DFT results

Compound & Symmetry & Case & Functional & Remark & Result \\
\hline
short-circuited Zr(0001)/wurtzite GaN(0001)/Zr(0001) capacitor & - & 8 cation planes thick, hcp Zr strained to fit the film, single domain & r2SCAN+rVV10 & not checked against measurements & electrode ε$_2$ (lower principal value, matched to film, tensile +) -1.7 %; principal strain ε$_{max}$ of the electrode constrained to the film lattice (negative if compressive) -1.7 % \\
wurtzite GaN & #186 & H$_{\mathrm{i}}$, charge -1, no free-carrier scattering, 1e20 defects/cm³, averaged over directions & PBEsol (partly with r2SCAN force constants) + T-matrix and Boltzmann transport & the same calculation in r2SCAN missed its lab check on dopants that give free carriers; the defect's scattering is probably a little low & LTC at room temperature with a 20 nm boundary MFP 17.6 W/(m K); LTC at room temperature with a 100 nm boundary MFP 42.7 W/(m K); LTC at room temperature with a 1000 nm boundary MFP 88.2 W/(m K) \\
diamond cubic Si & #227 & N$_{\mathrm{Si}}$-B$_{\mathrm{Si}}$, charge -1, spin 1/2, about C3v symmetry, nucleus: Si with 4 Si at 2.36 to 2.39 Å, 8.16 Å from the atom with the most spin, mean of 6 alike & PBEsol on HSE06 geometries & sensitive to the k-mesh & Voronoi spin population of the atom 0.004 electrons \\
a free-standing (011) film of 8 cation layers cut from monoclinic (P21/c) Hf0.5Zr0.5O2 & - & Hf and Zr in alternate planes, in-plane lattice relaxed, with areas as cut, bare & r2SCAN+rVV10 & not checked against measurements & layer-averaged cation Bader charge (cation layer 1 from the surface, mean of top and bottom) 2.59 e; layer-averaged cation Bader charge (cation layer 2 from the surface, mean of top and bottom) 2.65 e; layer-averaged cation Bader charge (cation layer 3 from the surface, mean of top and bottom) 2.66 e; layer-averaged cation Bader charge (cation layer 4 from the surface, mean of top and bottom) 2.66 e \\
BuOH adsorbed on amorphous HfO2 with 6.7 OH per nm² & - & coverage 0.84 per nm², intact & r2SCAN+rVV10 & not checked against measurements; one small patch, and a learned potential made the glass & ΔE$_{ads}$ (negative means binding) -1.44 eV \\
Ti(NH)Br on N/Ti-terminated TiN(100) & - & - & rev-vdW-DF2 & - & sum of net atomic Bader charges over the adsorbate -0.31 e; work function change upon adsorption at one adsorbate per 1.07 nm² 0.61 eV; highest unscaled harmonic adsorbate frequency ω$_{max}$ 3431 cm-1 \\
single adsorbed W atom on W(110) surface-alloyed with Mg to 25% of the top layer & - & - & transition-state theory on RPBE with r2SCAN+rVV10's prefactor & not checked against measurements; the added element's arrangement is assumed; the prefactor is assumed, and may be tenfold off & surface exchange rate per path for the adatom at 25 °C 2.7e-28 s⁻¹; surface exchange rate per path for the adatom at 100 °C 3.5e-20 s⁻¹; surface exchange rate per path for the adatom at 250 °C 6.1e-11 s⁻¹; surface exchange rate per path for the adatom at 400 °C 8.2e-06 s⁻¹ \\
amorphous SiO$_2$ with 4.1×10¹⁴ OH/cm² & - & reaction O-H* + O-Hf(C5H5)(NMe2)2* → (O)2Hf(C5H5)(NMe2)* + HNMe2 (later ligand exchange; following O-H* + HfCp(NMe2)3 → O-Hf(C5H5)(NMe2)2* + HNMe2; the grafted Hf is bonded to one O of the surface), 1.45 nm² cell & r2SCAN+rVV10 & one patch of a glass that a learned potential made & Hf–O distance for the bond formed in the reaction, in the product 2.02 angstrom \\
a-GaZnO (Ga:Zn = 2:1) & - & Ga atom (neighbours O at 1.80, 1.80 and 1.92 Å; nearest metal Ga at 2.80 Å; 1.65 Å from the defect) with the most spin in its sphere at an O vacancy holding one H (charge 0; as H on metal; the missing O was bonded to 2 Ga and 1 Zn; nearest metals Ga at 1.6 Å, Ga at 1.8 Å, Zn at 2.1 Å, Ga at 3.2 Å and Ga at 3.3 Å) & LAK on r2SCAN geometries & not checked against measurements; a learned potential made the glass; the isotropic part lacks core polarization; this form is never the stable one in HSE06 & isotropic hyperfine coupling a$_{iso}$ of gallium-69 1044 MHz; ⁶⁹Ga hyperfine tensor principal component with the smallest absolute value 974 MHz; principal value of A(⁶⁹Ga) with the second-largest magnitude 976 MHz; principal ⁶⁹Ga hyperfine coupling constant of largest magnitude 1181 MHz \\
amorphous TiO2 with 4.1 OH per nm² & - & reaction O-H* + HfCp2Cl2 → O-Hf(C5H5)2Cl* + HCl (HfCp2Cl2 = dichlorobis(cyclopentadienyl)hafnium), 1.46 nm² cell, gas at 10 Pa & transition-state theory on HSE06-D3(BJ)//r2SCAN+rVV10 & r2SCAN+rVV10 missed its lab check on sticking probabilities; a lower path may exist; one patch of a glass that a learned potential made; the saddle covers only part of the step & log10 of the site-normalised net rate (s⁻¹) at 150 °C, parallel reactions not considered 3.8; log10 of the site-normalised net rate (s⁻¹) at 250 °C, parallel reactions not considered 4.0; log10 of the site-normalised net rate (s⁻¹) at 350 °C, parallel reactions not considered 3.8; log10 of the site-normalised net rate (s⁻¹) at 450 °C, parallel reactions not considered 3.3 \\
AlF$_2$ adsorbed on the Rh (211) facet & - & - & optB88-vdW//rev-vdW-DF2 & the same calculation in rev-vdW-DF2 missed its lab check & E$_{form}$ (ref. Al(s), HF(g), H$_2$(g)) -4.75 eV \\
substitutional N at the O site in a-InGaZnO with In:Ga:Zn = 5:1:6 & - & at an O site originally bonded to Ga at 1.82 Å, In at 2.15 Å, In at 2.16 Å, Fermi level at the conduction band minimum, against ½N2 and ½O2 & HISS & a learned potential made the glass; not checked against measurements, and a related check on crystals missed; a single hole may be bound too weakly; one site in one model; may include the glass's own relaxation & formation energy at charge 0 4.49 eV \\
conversion of Al(CH3CH(CH2)CH3)2* and TiI4* to Al(CH3CH(CH2)CH3)2I* and TiI3* on aluminum-terminated γ-TiAl(110) & - & - & r2SCAN+rVV10//rev-vdW-DF2 & this method puts whole depositions too far uphill; the energy of spin polarization is rev-vdW-DF2's; an adsorbed state has a lower form, perhaps behind a barrier; the slab's lower magnetic state isn't used & energy change of the surface reaction, each species adsorbed on its own -1.57 eV \\
TiCl$_4$ adsorbed on the bare a-InGaZnO$_4$ surface (a = amorphous) & - & coverage 0.86 per nm², intact & ωB97M-V//r2SCAN+rVV10 & not checked against measurements; one small patch, and a learned potential made the glass & ΔE$_{ads}$ (negative means binding) -3.26 eV \\
amorphous Ga-Zn oxide (Ga:Zn = 1:1) & - & O vacancy holding one H (charge 0; as H on metal; the missing O was bonded to 1 Ga and 3 Zn; nearest metals Zn at 2.0 Å, Zn at 2.0 Å, Ga at 2.0 Å, Zn at 2.1 Å and Zn at 3.6 Å) & r2SCAN & not checked against measurements; a learned potential made the glass; this form is never the stable one in HSE06 & standard deviation of the complete electron paramagnetic resonance line shape from hyperfine coupling to indium, gallium and hydrogen nuclei 78.3 mT; second-moment width √M$_2$ of the full In, Ga and H ESR hyperfine envelope omitting the nucleus with the largest share of M$_2$ 5.2 mT; participation ratio (PR) of the spin density as a fraction of a roughly 160-atom cell 0.042 \\
zinc-blende GaAs & - & Pb$_{\mathrm{Ga}}$, charge +1, no free-carrier scattering & HSE06 (partly with r2SCAN force constants) + T-matrix and Boltzmann transport & the same calculation in r2SCAN missed its lab check on dopants that give free carriers; the defect's scattering is probably a little low; from a small supercell, whose images affect the defect strongly & lattice thermal conductivity at room temperature for a defect concentration of 1 × 10¹⁷ cm⁻³ 46.1 W/(m K); phonon heat conductivity for 1 × 10¹⁸ defects per cubic centimetre at room temperature 45.0 W/(m K); phononic thermal conductivity at room temperature with 1 × 10¹⁹ defects per cubic centimetre 39.3 W/(m K); lattice thermal conductivity κ$_L$ (300 K, 1e20 defects/cm³) 25.5 W/(m K); lattice thermal conductivity at room temperature for a defect concentration of 1 × 10²¹ cm⁻³ 10.4 W/(m K) \\
amorphous Si$_3$N$_4$ with 4.3×10¹⁴ cm⁻² NH$_2$ and 4.3×10¹⁴ cm⁻² NH & - & reaction N-H* + HfCp2Cl2 → N-Hf(C5H5)2Cl* + HCl (HfCp2Cl2 = dichlorobis(cyclopentadienyl)hafnium), 1.16 nm² cell & rev-vdW-DF2//r2SCAN+rVV10 & r2SCAN+rVV10 missed its lab check on barriers; its edge-sharing tetrahedra may be unusually reactive; one patch of a glass that a learned potential made; the slab has a lower form & E$_{TS}$ − E(separated reactants) 0.05 eV \\
S substituting for Al at the coincidence interface of Al$_3$Sc(111) with Ti-terminated TiN(111) & - & one solute atom per 0.87 nm², matched at 1:4 surface cells, rotated by 0°, TiN strained by -3.4% and -3.4% & r2SCAN & this method missed its lab check; an idealized interface, with no sites tried inside the TiN; the conductor would break within itself first & Δ(2γ_int) per solute atom in the Rice-Wang model, solute on the TiN fracture surface (negative = embrittling) -2.31 eV; ΔW$_{sep}$/A, solute on the TiN fracture surface -0.43 J/m² \\
Si(001) channel with Al-doped HfO$_2$/SiO$_2$ as gate dielectric & - & Si atom (bonded to 4 O at 1.61 to 1.62 Å; 2.9 Å into the amorphous SiO2 from the SiO2/HfO2 interface nearest the channel's upper face) in a stack & PBEsol ΔSCF on HSE06 geometries & atoms' shifts narrowly missed their lab check; one small model of the interface; the frozen core made Si's shifts 12% too large in test molecules; includes this model's interface dipole & ΔE$_B$(Si 2p) referenced to the average line position inside the silicon 3.23 eV; Si 2p XPS shift (initial-state part, referenced to the average peak position inside the Si) 1.20 eV; final-state part of the Si 2p CLS (vs. Si interior mean) 2.03 eV \\
Si nitride Si-N scission by H$_2$SO$_4$ (SiF$_3$-N(SiH$_3$)$_2$ cluster, aqueous phase) & - & 3 further explicit waters, etchant at 1 mol/L, its parts already together, associative path & r2SCAN-D4/SMD//B3LYP-D4 & this method missed its lab check; no saddle was found, so a constrained structure stands in for it & relative Gibbs energy of TS1 (Si-O formation, 25 °C, separated reactants taken as zero) 51.0 kJ/mol \\
gas-phase reaction ZrCl4 + H2S → ZrCl3(SH) + HCl & - & - & transition-state theory on ωB97M-V//PBE0-D3(BJ) & not checked against measurements; the saddle lies below the separated products; the barrier from the reactants' complex may be much higher & log10 of the pseudo-first-order rate constant in s⁻¹ at 100 Pa of co-reactant and 200 °C -4.2; log10 of the pseudo-first-order rate constant in s⁻¹ at 100 Pa of co-reactant and 300 °C -2.9; log10 of the pseudo-first-order rate constant in s⁻¹ at 100 Pa of co-reactant and 400 °C -1.9 \\
gas-phase reaction HCN → CN + H & - & - & PBE0-D3(BJ) & - & enthalpy of reaction at 298 K 530.7 kJ/mol; ΔS$_{reaction}$ (T = 298 K, P = 1 bar) 116 J/(mol K) \\
decomposition of adsorbed CCHCHCCCO to adsorbed CCHCHCC and adsorbed CO on the Ir(211) surface & - & - & RPBE//rev-vdW-DF2 & - & transition-state energy relative to the adsorbed reactant 0.02 eV \\
gas-phase reaction SiH3Me → SiH2 + CH4 & - & - & transition-state theory on ωB97M-V//PBE0-D3(BJ) & not checked against measurements & log10 of the high-pressure-limit rate constant in s⁻¹ at 200 °C -19.5; log10 of the high-pressure-limit rate constant in s⁻¹ at 300 °C -13.6; log10 of the high-pressure-limit rate constant in s⁻¹ at 400 °C -9.5 \\